Calculations on Ba4Sb2O (space group I4mm, No. 107) with an optimally tuned hybrid (PBE-based, with a spin-orbit correction) yield a calculated E_g^dir − E_g (optimally tuned hybrid) of 0.00 eV. With an optimally tuned hybrid (PBE-based, with a spin-orbit correction), we obtain for Ag2AlBSe4 (space group I-4, No. 82) a calculated E_g^dir − E_g (optimally tuned hybrid) of 0.00 eV. Calculations on orthorhombic LuAlO3 with an optimally tuned hybrid (PBE-based, with a spin-orbit correction) yield a calculated E_g^dir − E_g (optimally tuned hybrid) of 0.00 eV. With an optimally tuned hybrid (PBE-based, with a spin-orbit correction), we obtain for OsSi2P4 (space group Pc, No. 7) a calculated E_g^dir − E_g (optimally tuned hybrid) of 0.34 eV. With an optimally tuned hybrid (PBE-based, with a spin-orbit correction), we obtain for BaSrAlTaO6 (space group P6_3/mmc, No. 194) a calculated E_g^dir − E_g (optimally tuned hybrid) of 0.00 eV. With an optimally tuned hybrid (PBE-based, with a spin-orbit correction), we obtain for AlGeTe (space group R-3m, No. 166) a calculated E_g^dir − E_g (optimally tuned hybrid) of 0.00 eV. Calculations on KTaO3 (space group Pm-3m, No. 221) with an optimally tuned hybrid (PBE-based, with a spin-orbit correction) yield a calculated E_g^dir − E_g (optimally tuned hybrid) of 0.56 eV. With an optimally tuned hybrid (PBE-based, with a spin-orbit correction), we obtain for MgBe3Po2Te2 (space group Pmm2, No. 25) a calculated E_g^dir − E_g (optimally tuned hybrid) of 0.00 eV. Calculations on Sc2AlSiSe4 (space group P-3m1, No. 164) with an optimally tuned hybrid (PBE-based, with a spin-orbit correction) yield a calculated E_g^dir − E_g (optimally tuned hybrid) of 0.62 eV. With an optimally tuned hybrid (PBE-based, with a spin-orbit correction), we obtain for SrZn2N2 (space group P-3m1, No. 164) a calculated E_g^dir − E_g (optimally tuned hybrid) of 0.00 eV. Calculations on AlAs (space group P4_2/mnm, No. 136) with an optimally tuned hybrid (PBE-based, with a spin-orbit correction) yield a calculated E_g^dir − E_g (optimally tuned hybrid) of 0.20 eV. With an optimally tuned hybrid (PBE-based, with a spin-orbit correction), we obtain for AgZn2InS4 (space group I-4) a calculated E_g^dir − E_g (optimally tuned hybrid) of 0.00 eV. With an optimally tuned hybrid (PBE-based, with a spin-orbit correction), we obtain for Al32AsP31 (space group Pm, No. 6) a calculated E_g^dir − E_g (optimally tuned hybrid) of 0.20 eV. Calculations on 2H-SiC (space group P63mc) with an optimally tuned hybrid (PBE-based) yield a calculated E_g^dir − E_g (optimally tuned hybrid) of 1.89 eV, a tuned short-range exact-exchange mixing parameter of 25.0 % and a spread of the Wannier function used for tuning of 1.99 Å². Calculations on Ba5(AsO4)3F (space group P6_3/m, No. 176) with an optimally tuned hybrid (PBE-based, with a spin-orbit correction) yield a calculated E_g^dir − E_g (optimally tuned hybrid) of 0.05 eV. With an optimally tuned hybrid (PBE-based), we obtain for Li2B6O9F2 (space group Cc, No. 9) a calculated E_g^dir − E_g (optimally tuned hybrid) of 0.08 eV, a tuned short-range exact-exchange mixing parameter of 38.9 % and a spread of the Wannier function used for tuning of 0.81 Å².